Formula	System	Theory	Remark	Result
gaseous SiBrI	name: bromoiodosilylene	r2SCAN-D4//ωB97X-D3(BJ)	-	adiabatic ionization energy 8.71 eV
gaseous Cr(acac)3	name: tris(acetylacetonato)chromium	ωB97M-V//ωB97X-D3(BJ)	not checked against measurements; a ground state's spin is unsure; spin-contaminated	adiabatic ionization energy 7.51 eV
gaseous YCl3(C2H4)	name: trichloro(ethylene)yttrium	CCSD(T)//ωB97X-D3(BJ)	not checked against measurements; DFT may falsely share the charge between the ion's pieces	adiabatic ionization energy (the cation is in loosely held pieces) 10.22 eV
gaseous CoH2F	name: fluorodihydridocobalt	CCSD(T)//ωB97X-D3(BJ)	not checked against measurements; a large triples correction; a ground state's spin is unsure; a species has a lower, rearranged form	adiabatic ionization energy (the cation is rearranged) 7.32 eV
gaseous c-C2H4O	name: ethylene oxide	r2SCAN-D4//ωB97X-D3(BJ)	-	adiabatic ionization energy 10.21 eV
gaseous Ta(SiMe3)F3	name: trifluoro(trimethylsilyl)tantalum	ωB97M-V//ωB97X-D3(BJ)	not checked against measurements	adiabatic ionization energy 6.61 eV
gaseous AlMe(NH2)2	name: diamido(methyl)aluminium	ωB97M-V//ωB97X-D3(BJ)	not checked against measurements	adiabatic ionization energy 8.95 eV
gaseous BMe(NSi2H6)	name: (disilylamido)(methyl)boron	ωB97M-V//ωB97X-D3(BJ)	not checked against measurements	adiabatic ionization energy 5.31 eV
gaseous ZrBr	name: zirconium monobromide	r2SCAN-D4//ωB97X-D3(BJ)	not checked against measurements; a ground state's spin is unsure	adiabatic ionization energy 6.62 eV; vertical electron affinity 0.90 eV; adiabatic electron affinity 0.94 eV
gaseous SeMe2	name: dimethylselenium	CCSD(T)//ωB97X-D3(BJ)	not checked against measurements	adiabatic ionization energy 8.31 eV
gaseous SeMe(CF3)	name: methyl(trifluoromethyl)selenium	ωB97M-V//ωB97X-D3(BJ)	not checked against measurements	adiabatic ionization energy 9.22 eV; adiabatic electron affinity (the anion is in loosely held pieces) 0.20 eV; anion vertical detachment energy (the anion is in loosely held pieces) 3.16 eV
gaseous TiCl2(NMe2)	name: dichloro(dimethylamido)titanium	ωB97M-V//ωB97X-D3(BJ)	not checked against measurements	adiabatic ionization energy 7.77 eV; vertical electron affinity 0.79 eV; adiabatic electron affinity 1.25 eV; anion vertical detachment energy 1.61 eV
gaseous LaFCl2	name: dichlorofluorolanthanum	CCSD(T)//ωB97X-D3(BJ)	not checked against measurements	adiabatic ionization energy 10.06 eV; vertical electron affinity 1.18 eV; adiabatic electron affinity 1.25 eV; anion vertical detachment energy 1.42 eV
gaseous TiCl3(OtBu)	name: (tert-butoxo)trichlorotitanium	PBE0-D3(BJ)//ωB97X-D3(BJ)	not checked against measurements; the ion is at best metastable	adiabatic ionization energy 9.85 eV
gaseous Mn(MeCp)(CO)3	name: tricarbonyl(methylcyclopentadienyl)manganese	r2SCAN-D4//ωB97X-D3(BJ)	the double hybrid and the other functionals disagree	adiabatic ionization energy 7.77 eV
gaseous SiCl2(StBu)	name: (tert-butanethiolato)dichlorosilicon	ωB97M-V//ωB97X-D3(BJ)	not checked against measurements	adiabatic ionization energy 6.75 eV